formula & symmetry & case & method & result & measured \\
\hline
monoclinic GeSiCSn & Pm & -0.5% (010) biaxial strain & DFT-PBEsol & lattice constant a 6.667 Å; lattice constant b 3.288 Å; lattice constant c 6.728 Å; density 5.341 g/cm³; mean distance to the nearest neighbour 2.094 Å; shortest distance from Si to its first shell of neighbours 1.839 Å & - \\
tetragonal CuMnO$_{2}$ & P4/mmm & at 6 GPa & DFT-PBE & lattice constant a 2.916 Å; lattice constant c 4.666 Å; density 6.298 g/cm³; mean distance to the nearest neighbour 2.062 Å; shortest distance from Cu to its first shell of neighbours 2.062 Å; longest distance from Cu to its first shell of neighbours 2.062 Å & CuMnO2 (crednerite, C2/m) at ambient pressure: density = 5380 kg/m³, or 5.38 g/cm³ \\
K2Hf2O5 & Pnna & - & DFT-PBEsol & lattice constant a 5.781 Å; lattice constant b 10.64 Å; lattice constant c 8.652 Å; density 6.428 g/cm³; mean distance to the nearest neighbour 2.144 Å; shortest distance from K to its first shell of neighbours 2.534 Å & - \\
orthorhombic Ge$_{4}$SSe$_{3}$ & Pmc2$_{1}$ & under uniaxial strain of -3% in the [100] direction & rev-vdW-DF2 & lattice constant a 7.444 Å; lattice constant b 4.503 Å; lattice constant c 10.89 Å; density 5.091 g/cm³; mean distance to the nearest neighbour 2.515 Å; shortest distance from Se to its first shell of neighbours 2.568 Å & - \\